| Formula | Symmetry | System | Theory | Remark | Result |
|---|---|---|---|---|---|
| LaPtGe₃ (lanthanum platinum germanide) | I4mm, No. 107 | under uniaxial strain of -1.5% in the [001] direction | r2SCAN | - | lowest zone-center optical phonon frequency (negative if imaginary) 78.08 1/cm |
| InAl₂P₂Sb | I-4m2, No. 119 | under 4 GPa | PBEsol | - | lowest zone-center optical phonon frequency (negative if imaginary) 60.74 1/cm; lattice thermal conductivity (κxx + κyy + κzz)/3 at 300 K 21.94 W/m-K; lattice thermal conductivity perpendicular to the c axis at 300 K 24.69 W/m-K; isotopically pure lattice thermal conductivity κ_pure at 300 K, averaged over x, y and z 22.11 W/m-K |
| Ga7AsSb6 | R3m | - | r2SCAN | metallic, and in good metals electrons carry most of the heat; the lattice part leaves out scattering by electrons, so may be too high | lowest zone-center optical phonon frequency (negative if imaginary) 28.49 1/cm; lattice thermal conductivity (κxx + κyy + κzz)/3 at 300 K 22.07 W/m-K; lattice thermal conductivity perpendicular to the c axis at 300 K 23.14 W/m-K; c-axis component of the lattice thermal conductivity tensor at 300 K 19.94 W/m-K; isotopically pure lattice thermal conductivity κ_pure at 300 K, averaged over x, y and z 22.50 W/m-K |
| CTe2 | Pa-3 | - | vdW-DF2 | - | lowest zone-center optical phonon frequency (negative if imaginary) 15.85 1/cm |
| intermetallic YNi₃Ag₂ | P6/mmm, No. 191 | - | PBEsol | - | lowest zone-center optical phonon frequency (negative if imaginary) -59.93 1/cm |
| Li₄SSe | P4/mmm, No. 123 | - | PET-MAD-S 1.6 (machine-learned potential) | - | lowest zone-center optical phonon frequency (negative if imaginary) 160.4 1/cm |
| Al₂ZnGeO₆ | R3, No. 146 | - | HSE06 | - | lowest zone-center optical phonon frequency (negative if imaginary) 137.3 1/cm |
| MnIrTe (manganese iridium telluride) | F-43m, No. 216 | - | r2SCAN | - | lowest zone-center optical phonon frequency (negative if imaginary) 159.5 1/cm |
| dititanium trisulfide | C2/m, No. 12 | - | r2SCAN | - | lowest zone-center optical phonon frequency (negative if imaginary) 90.77 1/cm |
| Ti2TaGe3 | Pmmm | - | HSE06 | - | lowest zone-center optical phonon frequency (negative if imaginary) -112.6 1/cm |
| D022 VPd₃ | I4/mmm, No. 139 | biaxial ε∥ = -1%, (001) plane | r2SCAN | - | lowest zone-center optical phonon frequency (negative if imaginary) 143.5 1/cm |
| Sn₂BiSbTe₅ | R3m, No. 160 | - | LDA | - | lowest zone-center optical phonon frequency (negative if imaginary) 26.88 1/cm |